DFT results

When ScIn3Al8Sb12(101) surface [P1] is calculated with DFT-r2SCAN, the surface formation energy is 0.57 J/m^2.

We ran r²SCAN+rVV10 on BaLu2Te4 [Pnma] and found that its heat of formation is -1.75 eV atom⁻¹.

When PdCd7Si8As4P12 [P1] is calculated with r²SCANh, the net magnetization is 0.00 μ_B/atom.

We ran r²SCAN+DMFT at 600 K with a fixed double counting on MnFe5 [Amm2] (double counting: fixed, kelvin: 600) and found that its minimum of the magnetic-ion character at the VBM and at the CBM (DMFT, 0 if gapless or if the gap is set by a wide band) is 0.00 %.

We ran DFT-r2SCAN on Al7Ta16AsO48 [Fmmm] and found that its shear modulus is 124 GPa and its Young's modulus is 319 GPa.

When K8Li31Al8O32 [P1] is calculated with DFT-r2SCAN (remark: the magnetic order is undecided), the largest site-resolved magnetic moment is 0.48 Bohr magnetons, the magnetization is 0.01 T and the energy of the lowest non-ferromagnetic order relative to the ferromagnetic state is 0.0 meV per magnetic atom.

We ran HSE06, as a correction to r²SCAN+U+rVV10 on Ca2Ni3O8(100) surface [C2/m] (remark: about 3.5 eV more on a face of like energy; a learned potential puts a cut that couldn't be used 0.40 J/m² lower) and found that its HSE06 ionization potential is 3.82 eV and its E_vac − E_CBM (HSE06, most stable face) is 1.34 eV.

When SrFe2O6 [P-31m] is calculated with r²SCAN+U, the net magnetization is 0.00 μ_B/atom.

We ran DFT-r2SCAN on the (110) surface of ZnSiBi2 [I-42d] and found that its surface formation energy is 0.46 J/m^2.

We ran DFT-r2SCAN on BaHf(BO3)2 [R-3c] and found that its shear modulus is 38 GPa and its Young's modulus is 101 GPa.

When LuVO4 [C2/m] is calculated with DFT-HSE06, the heat of formation is -3.03 eV atom⁻¹.

We ran DFT-r2SCAN on Zr5NiSn3(21-30) surface [P63/mcm] (no spin) and found that its surface formation energy is 1.57 J/m^2.